{"formula": "PdTeSe", "sg": "Pmn2₁, orthorhombic", "xc": "DFT (r2SCAN)", "imaginary part of the interband dielectric function at 0.5 eV": 71, "imaginary part of the interband dielectric function at 0.75 eV": 57, "imaginary part of the interband dielectric function at 1 eV": 30, "imaginary part of the interband dielectric function at 1.25 eV": 20, "imaginary part of the interband dielectric function at 1.5 eV": 19, "imaginary part of the interband dielectric function at 2 eV": 13}
{"formula": "IrCu₂", "sg": "P3̄m1, trigonal", "case": "iridium-193 Mössbauer spectra", "xc": "DFT (r2SCAN)", "Ir isomer shift relative to Ir metal [mm/s]": 0.55}
{"formula": "Ba2PaAs3", "sg": "C2/m", "xc": "r2SCAN+rVV10", "average electron effective mass [mₑ]": 0.71}
{"formula": "Sr3Lu2O5Br2", "sg": "I4/mmm", "xc": "hybrid DFT (HSE06)", "theoretical minimum direct energy gap [eV]": 4.85, "theoretical band gap with SOC [eV]": 4.75, "theoretical direct band gap with SOC [eV]": 4.75}
{"formula": "C16H11Cl3O5", "sg": "P-1", "xc": "r2SCAN + spin-orbit coupling", "spin-orbit-induced spin splitting in the valence band [meV]": 0.00, "linear-in-k valence-band spin-splitting parameter [eV Å]": 0.00, "SOC-induced conduction-band spin splitting [meV]": 0.00, "spin-splitting strength α in the conduction band [eV Å]": 0.00}
{"formula": "C₁₂H₁₃O₉Rb", "sg": "P1̄, triclinic", "xc": "r2SCAN+rVV10", "hole density-of-states effective mass [mₑ]": 11, "effective density of states for holes at T = 300 K [per cm³]": 9.3e+20, "energy separation ΔE to the next valence band [eV]": 0.09}
{"formula": "Ti(IO₃)₄ (titanium(IV) iodate)", "sg": "P1̄, triclinic", "xc": "hybrid DFT (HSE06)", "theoretical minimum direct energy gap [eV]": 3.86, "theoretical band gap with SOC [eV]": 3.75, "theoretical direct band gap with SOC [eV]": 3.83}
{"formula": "Ca2Pd9Sn3", "sg": "Cmcm", "xc": "DFT (r2SCAN)", "ħω_p [eV]": 3.50, "root mean square (RMS) electron velocity on the Fermi surface [×10⁵ m/s]": 4.45, "product of electrical resistivity ρ and carrier mean free path λ [×10⁻¹⁶ Ω m²]": 19.3, "minimum plasma frequency [eV]": 3.21, "ω_p,max [eV]": 3.76, "best-axis ρλ [×10⁻¹⁶ Ω m²]": 17.8}